First-principles data

According to PBEsol on r2SCAN geometries, a Co<sub>Ni</sub> center in nickel silicide Ni<sub>2</sub>Si [Pnma, orthorhombic] (the lowest of the inequivalent sites, rich limits set by the pure elements or spontaneous vacancies, ignoring other compounds) (remark: not checked against measurements) has a solution energy (Ni-rich, Co from bulk Co) of 0.02 eV and a solution energy (Si-rich, Co from bulk Co) of -0.92 eV.

According to HSE06 (relaxed in HSE06), interstitial H in amorphous In2O3 (in cells of 150 atoms) (150-atom sample no. 1, Fermi level at the conduction band minimum, against ½H2) (remark: a learned potential made the glass; not checked against measurements) has a formation energy at the most stable site (charge +1) of -1.70 eV and a formation energy at the most stable site (charge -1, counting only the hydride at -1) of 1.24 eV.

According to HSE06 hybrid DFT, a Tc<sub>Sn</sub> center in rutile SnO<sub>2</sub> [P4<sub>2</sub>/mnm, tetragonal] (charge +2, spin 1/2, about D2h symmetry, nucleus: Tc with 6 O at 1.89 to 1.93 Å, part of the defect and with the most spin) (remark: transition-metal guests' couplings missed their lab check; the orbital term is left out, and may be large) has an isotropic ⁹⁹Tc hyperfine coupling a of -280 MHz and an axial ⁹⁹Tc hyperfine coupling b (A∥ = a + 2b) of -137 MHz.

According to HSE06 hybrid DFT, the Y<sub>Hf</sub>–Li<sub>i</sub> center in monoclinic HfO<sub>2</sub> (charge +1, spin 1/2, about C1 symmetry, nucleus: Hf with 7 O at 2.04 to 2.20 Å, 2.1 Å from the atom with the most spin) (remark: a lower, rearranged state exists; the isotropic part lacks core polarization) has a principal ¹⁷⁷Hf hyperfine value (smallest in size) of -19.3 MHz, a principal ¹⁷⁷Hf hyperfine value (middle in size) of -20.7 MHz and a principal ¹⁷⁷Hf hyperfine value (largest in size) of -22.3 MHz.

According to HSE06 hybrid DFT, V_Al near the Al<sub>2</sub>O<sub>3</sub>/Al<sub>0.25</sub>Ga<sub>0.75</sub>N(0001) interface (3.4 Å into the Al0.25Ga0.75N from interface 1, the Ga face, (0001), of Al0.25Ga0.75N against Al2O3, at a site bonded to 4 N) (remark: one site in one model; the defect moves or rebonds away from this site; this method missed its lab check) has a transition level above valence band of Al0.25Ga0.75N (+4/+3) of 0.28 eV, a transition level below conduction band of Al0.25Ga0.75N (+4/+3) of 3.43 eV, a transition level above valence band of amorphous Al2O3 (+4/+3) of 0.50 eV and a transition level below conduction band of amorphous Al2O3 (+4/+3) of 4.94 eV.

At the harmonic transition-state theory on RPBE//rev-vdW-DF2 level, the elementary step SiHCl<sub>3</sub>* → SiHCl<sub>2</sub>* + Cl* on the Co/Si-terminated CoSi(100) surface precovered by 3.2 Me-amd nm⁻² (1.56 nm² cell, Me-amd: N,N'-dimethylacetamidinate) (remark: the layer rearranges into a lower form than its reference; the layer has a lower arrangement that the search missed; the barrier may be too low, as DFT didn't follow the whole path) shows a log10 of the backward rate constant in s⁻¹ (300 °C, per site at unit coverages) of 13.1.

According to HSE06 hybrid DFT, a Ni<sub>Zn</sub> center in magnesium zinc selenide MgZn<sub>3</sub>Se<sub>4</sub> [P-43m, cubic] (an ordered alloy) (remark: less sure for a partly filled d or f shell; the host's gap may be too narrow; this method missed its lab check) has a transition level above valence band (0/-1) of 2.01 eV and a transition level below conduction band (0/-1) of 0.63 eV.

According to PBE0-D3(BJ)/SMD//B3LYP-D4, the aqueous cleavage of the Si-C bond of Si(OSiH3)2(OH)-CH3 (a cluster model of a low-k organosilicate) by H3PO4 (3 further explicit waters, etchant at 1 mol/L, direct path with no adduct) (remark: this method missed its lab check) has a Gibbs energy barrier at 25 °C (largest rise from the reactants or any minimum reached first) of 182.8 kJ/mol and a log10 of the Eyring rate per bond in s⁻¹ (25 °C, 1 mol/L of etchant) of -19.2.

According to optB88-vdW//rev-vdW-DF2, H atom transfer from adsorbed CH<sub>3</sub> to the Si-terminated Mo<sub>5</sub>Si<sub>3</sub>(110) surface, leaving CH<sub>2</sub>* (remark: not checked against measurements) has a reaction energy (each species adsorbed separately) of -0.02 eV.

At the rev-vdW-DF2//r2SCAN+rVV10 level, the etch step (*Ge)SiCl3 + *Ge-Cl → *Ge + *Ge + SiCl4(g) (SiCl4 leaving, with a neighbour's Cl; once the site has reacted with 2 Cl2) on Si0.5Ge0.5(100)-(2×1), with one Cl on each dimer atom (at the Si that starts bonded to Cl at 2.07, Cl at 2.07, Cl at 2.08, Cl at 2.68 and Ge at 2.55 Å, whose 2.55 Å bond breaks, 1.22 nm² cell) (remark: r2SCAN+rVV10 missed its lab check on desorption; includes the strain of a crowded layer; may include the relief of strain in an etched pit; one random arrangement of the alloy) shows a reaction energy (to the separated products) of -1.63 eV and a desorption energy of the gaseous product of 0.32 eV.

At the optB88-vdW//rev-vdW-DF2 level, HCOOH* → HCO* + OH* on CH<sub>2</sub>CHCH<sub>2</sub>/Mo(321) (CH<sub>2</sub>CHCH<sub>2</sub> precoverage = 2.7 nm⁻²) (1.11 nm² cell) (remark: the same calculation in rev-vdW-DF2 missed its lab check on clean surfaces' barriers) shows an activation barrier from the adsorbed reactant of 0.22 eV, a reverse activation barrier from the separately adsorbed products of 1.69 eV and an energy of the transition state less that on the clean surface, both relative to the gas of 0.10 eV.

According to rev-vdW-DF2, the elementary step CC(O)O* + * → CO<sub>2</sub>* + C* on Pt(111) (remark: this method missed its lab check) has an activation barrier from the adsorbed reactant of 0.47 eV.

According to r2SCAN+rVV10, a bilayer of SnSSe (S-Sn-Se from the bottom) on GaSe with its upper layer shifted 7/12 of the cell's long diagonal from AbbA AbC stacking (sites lettered from the bottom, anions in capitals, strained to a common lattice, AbbA BcA is at 1/3) (remark: not checked against measurements) has an energy relative to AbbA BcA stacking of 14.82 meV per unit cell, an interlayer spacing between the facing atomic planes of 3.244 Å and an electrostatic potential step (vacuum above minus below) of 259.2 mV.

According to r2SCAN meta-GGA, Sr on Ga's site in wurtzite GaN [P63mc] (charge -1, atom: N with 3 Ga at 1.88 Å and 1 Sr at 2.33 Å, 2.3 Å from the defect) has a Bader charge of N (ground state) of -1.67 e and a change in the Bader charge of N (from the perfect crystal) of -0.06 e.

According to r2SCAN+rVV10//rev-vdW-DF2, the reaction Ni(iPr-dad)2(g) + 24 N2O(g) → Ni(s) + 12 CO2(g) + 4 HCN(g) + 14 H2(g) + 24 N2(g) (iPr-dad: 1,4-diisopropyl-1,4-diazabutadiene) (remark: this method missed its lab check, putting depositions too far uphill) has an electronic reaction energy of -45.18 eV, a reaction free energy with each gas at 1 bar (200 °C) of -68.85 eV, a reaction free energy with each gas at 1 bar (300 °C) of -72.92 eV and a reaction free energy with each gas at 1 bar (400 °C) of -77.07 eV.

According to transition-state theory with Eckart tunneling on PW6B95-D3(BJ)//ωB97X-D3(BJ), the gas-phase conversion of YCl<sub>3</sub> to Y(HCOO)Cl<sub>2</sub> via protonolysis by HCOOH with release of HCl (remark: the same calculation in ωB97M-V missed its lab check on rates; in ωB97M-V at 300 °C it's limited by collisions, so only an upper bound; overstated, as the saddle lies below the reactants) has a log10 of the rate constant in cm³ molecule⁻¹ s⁻¹ (100 °C, high-pressure limit) of -9.4, a log10 of the rate constant in cm³ molecule⁻¹ s⁻¹ (200 °C, high-pressure limit) of -9.4, a log10 of the rate constant in cm³ molecule⁻¹ s⁻¹ (300 °C, high-pressure limit) of -9.4 and a log10 of the rate constant in cm³ molecule⁻¹ s⁻¹ (400 °C, high-pressure limit) of -9.4.

At the HISS level, an N vacancy near the interface of SiO2 on Si3N4 (model 2) (0.0 Å into the amorphous Si3N4 from interface 1) (remark: one site in one model; its rebonding leaves an atom further out short of a bond; the same calculation in HSE06 missed its lab check) shows a transition level above valence band of amorphous Si3N4 (+1/0) of 1.97 eV.

According to r2SCAN+rVV10 with HSE06 band edges, substitutional vanadium on the Al site in Al<sub>4</sub>Sb<sub>3</sub>As [P-43m, cubic] (an ordered alloy, in the growth that favours it most, with chemical potentials relative to the elements of -0.44 eV for V and -0.3 eV for Al) (remark: not checked against measurements) has a formation energy with Fermi level at valence band top (charge +2) of 2.08 eV, a formation energy with Fermi level at valence band top (charge 0) of 1.34 eV, a formation energy with Fermi level at valence band top (charge -1) of 2.45 eV, a formation energy with Fermi level at valence band top (charge -2) of 4.56 eV and a formation energy with Fermi level in mid gap of 1.34 eV.

At the r2SCAN meta-GGA level, an In atom (with a share of the trapped electrons; neighbours O at 2.14, 2.15, 2.26 and 2.42 Å; nearest metal In at 2.84 Å; 2.02 Å from the defect) at an O vacancy holding one H (charge -1; as H on metal; the missing O was bonded to 3 In and 1 Zn; nearest metals In at 1.6 Å, In at 2.0 Å, Zn at 2.3 Å, In at 2.7 Å and In at 3.6 Å) in amorphous InZnO_x (In/Zn = 1/3) (remark: such values missed their lab check, which had only other elements; a learned potential made the glass; it may ionize in a larger cell; metals trap two of the electrons, and in HSE06 such forms are almost never as stable as charge +1; the sign means little, as η is near 1) shows a quadrupole coupling C_Q of ¹¹⁵In of 221 MHz and a field-gradient asymmetry η of 0.93.

At the HSE06 on r2SCAN geometries level, an O atom (bonded to 3 In and 1 Zn; 3.41 Å from the defect) at an O vacancy with one H 2.1 Å away (charge -1; as H on metal; the missing O was bonded to 1 Ga and 2 Zn; the metals nearest to the vacant site are Zn at 1.4 Å, Ga at 1.6 Å, Zn at 2.8 Å, Zn at 3.4 Å and Zn at 3.6 Å) in non-crystalline InGaZnO<sub>4</sub> (remark: such values missed their lab check; a learned potential made the glass; metals trap two of the electrons, and in HSE06 such forms are almost never as stable as charge +1) shows a quadrupole coupling C_Q of ¹⁷O of 2.51 MHz.

According to LAK on r2SCAN geometries, an O atom (bonded to 2 In and 1 Zn at 1.92 to 2.25 Å) in amorphous In-Zn oxide (In:Zn = 1:1) (defect-free, quenched sample 7) (remark: such values missed their lab check; a learned potential made the glass; the sign means little, as η is near 1) has a quadrupole coupling C_Q of ¹⁷O of -4.20 MHz.

At the HSE06 ΔSCF on r2SCAN+rVV10 geometries level, a Cl atom (in Cl5W; bonded to W; Cl-W 2.31 Å) of reacted WCl6 (split into Cl5W (on O and Zr) and Cl (on Zr)) on pristine monoclinic ZrO<sub>2</sub>(-111) (coverage 0.75 per nm²) (remark: not checked against measurements; other products may be lower; less sure, as electrons probably drifted into a level that the hole pulls down) shows a core-level Cl 2p3/2 binding-energy shift (relative to Cl bonded to W in gaseous WCl6) of -1.34 eV.

At the HSE06 hybrid DFT level, a Re<sub>Al</sub> center in w-AlN (net spin 2 μB at charge +2 and 1 μB at charge +1) shows a transition level above valence band (+2/+1) of 2.33 eV and a transition level below conduction band (+2/+1) of 3.26 eV.

At the PBEsol ΔSCF on HSE06 geometries level, a Zr atom (bonded to 6 O at 1.96 to 2.35 Å; 2.0 Å from the defect's centre; 0.3 Å into the amorphous SiO2 from the SiO2/Hf0.5Zr0.5O2 interface nearest the channel's lower face) at an O vacancy (charge 0; 0.1 Å into the amorphous SiO2 from the SiO2/Hf0.5Zr0.5O2 interface nearest the channel's lower face) in a stack of Hf<sub>0.5</sub>Zr<sub>0.5</sub>O<sub>2</sub>/SiO<sub>2</sub> bilayer on (001) silicon (remark: atoms' shifts narrowly missed their lab check; one small model of the interface; a final state kept from drawing electrons into an empty level; includes this model's interface dipole) shows a core-level Zr 3d binding-energy shift (relative to the mean line inside the amorphous Hf0.5Zr0.5O2 without the defect) of -0.79 eV, an initial-state part of the Zr 3d shift (relative to the mean line inside the amorphous Hf0.5Zr0.5O2 without the defect) of -0.46 eV and a final-state (screening) part of the Zr 3d shift (relative to the mean line inside the amorphous Hf0.5Zr0.5O2 without the defect) of -0.33 eV.